Computed values

At the Boltzmann equation in r2SCAN, with Rh's mass set to 58.9 level, delafossite PdRhO₂ (temperature: 300, mass of: Rh, mass: 58.9) (remark: without scattering by electrons; metallic, and in good metals electrons carry most of the heat; the lattice part leaves out scattering by electrons, so may be too high) shows a lattice thermal conductivity along b at 300 K by the Boltzmann equation in r2SCAN, with one element's mass changed of 87.97 W/(m K) and a lattice thermal conductivity along c at 300 K by the Boltzmann equation in r2SCAN, with one element's mass changed of 88.40 W/(m K).

At the Boltzmann equation in r2SCAN, with Se's mass set to 32.1 level, olivine Fe₂SiSe₄ (temperature: 300, grain: 50, mass of: Se, mass: 32.1) (remark: without scattering by spins) shows a lattice thermal conductivity along b at 300 K by the Boltzmann equation in r2SCAN, with one element's mass changed of 2.40 W/(m K), a lattice thermal conductivity along c at 300 K by the Boltzmann equation in r2SCAN, with one element's mass changed of 3.00 W/(m K) and a mean lattice thermal conductivity in grains of 50 nm at 300 K by the Boltzmann equation in r2SCAN, with one element's mass changed of 1.41 W/(m K).

According to Boltzmann equation in r2SCAN, with S's mass set to 79, Cu₂CdSnSe₃S (#8) (temperature: 300, mass of: S, mass: 79.0) (remark: without scattering by electrons) has a lattice thermal conductivity along b at 300 K by the Boltzmann equation in r2SCAN, with one element's mass changed of 4.62 W/(m K) and a lattice thermal conductivity along c at 300 K by the Boltzmann equation in r2SCAN, with one element's mass changed of 4.58 W/(m K).

According to Boltzmann equation in r2SCAN, with Sc's mass set to 175, LuFe₂ScO₆ (#143) (temperature: 300, mass of: Sc, mass: 175.0) (remark: without scattering by spins) has a lattice thermal conductivity along b at 300 K by the Boltzmann equation in r2SCAN, with one element's mass changed of 7.86 W/(m K) and a lattice thermal conductivity along c at 300 K by the Boltzmann equation in r2SCAN, with one element's mass changed of 7.14 W/(m K).

According to Boltzmann equation in r2SCAN+rVV10, with Mg's mass set to 65.4, MgMnTe₂ (#115) (temperature: 300, mass of: Mg, mass: 65.4) (remark: without scattering by spins) has a lattice thermal conductivity along b at 300 K by the Boltzmann equation in r2SCAN, with one element's mass changed of 8.83 W/(m K) and a lattice thermal conductivity along c at 300 K by the Boltzmann equation in r2SCAN, with one element's mass changed of 9.23 W/(m K).

At the Boltzmann equation in r2SCAN, with Ac's mass set to 164.9 level, Ac₆NpO₁₂ (#148) (temperature: 300, grain: 50, mass of: Ac, mass: 164.9) (remark: without scattering by spins) shows a lattice thermal conductivity along b at 300 K by the Boltzmann equation in r2SCAN, with one element's mass changed of 4.25 W/(m K), a lattice thermal conductivity along c at 300 K by the Boltzmann equation in r2SCAN, with one element's mass changed of 4.95 W/(m K) and a mean lattice thermal conductivity in grains of 50 nm at 300 K by the Boltzmann equation in r2SCAN, with one element's mass changed of 2.37 W/(m K).

According to Boltzmann equation in r2SCAN+rVV10, with Hg's mass set to 69.7, HgGaSbTe (Pmn21) (temperature: 300, grain: 20, mass of: Hg, mass: 69.7) (remark: without scattering by electrons) has a lattice thermal conductivity along b at 300 K by the Boltzmann equation in r2SCAN, with one element's mass changed of 1.27 W/(m K), a lattice thermal conductivity along c at 300 K by the Boltzmann equation in r2SCAN, with one element's mass changed of 1.70 W/(m K) and a mean lattice thermal conductivity in grains of 20 nm at 300 K by the Boltzmann equation in r2SCAN, with one element's mass changed of 0.86 W/(m K).

According to Boltzmann equation in r2SCAN, with O's mass set to 45, Sc2InO (P63/mmc) (temperature: 300, mass of: O, mass: 45.0) (remark: without scattering by electrons; metallic, and in good metals electrons carry most of the heat; the lattice part leaves out scattering by electrons, so may be too high) has a lattice thermal conductivity along b at 300 K by the Boltzmann equation in r2SCAN, with one element's mass changed of 10.94 W/(m K) and a lattice thermal conductivity along c at 300 K by the Boltzmann equation in r2SCAN, with one element's mass changed of 6.21 W/(m K).

At the Boltzmann equation in r2SCAN+rVV10, with C's mass set to 60 level, Hf₆PtC₄ (#63) (temperature: 300, mass of: C, mass: 60.0) (remark: without scattering by electrons; metallic, and in good metals electrons carry most of the heat; the lattice part leaves out scattering by electrons, so may be too high) shows a lattice thermal conductivity along b at 300 K by the Boltzmann equation in r2SCAN, with one element's mass changed of 11.05 W/(m K) and a lattice thermal conductivity along c at 300 K by the Boltzmann equation in r2SCAN, with one element's mass changed of 7.28 W/(m K).

At the Boltzmann equation in r2SCAN, with Cd's mass set to 300 level, CdIn₄Sb₄Se (#160) (temperature: 300, mass of: Cd, mass: 300.0) (remark: without scattering by electrons) shows a lattice thermal conductivity along b at 300 K by the Boltzmann equation in r2SCAN, with one element's mass changed of 4.82 W/(m K) and a lattice thermal conductivity along c at 300 K by the Boltzmann equation in r2SCAN, with one element's mass changed of 2.39 W/(m K).